DFT results

compound  case  functional  remark  most stable charge state for EF at the valence band maximum of orthorhombic HfO2 [e]  most stable charge state for EF at the conduction band minimum of orthorhombic HfO2 [e]
an O vacancy near the interface of orthorhombic HfO2(100) on amorphous SiO2  4.6 Å into the amorphous SiO2 from interface 2, at a site bonded to 2 Si  DFT (r2SCAN)  one site in one model; shallow levels aren't counted  2  0.00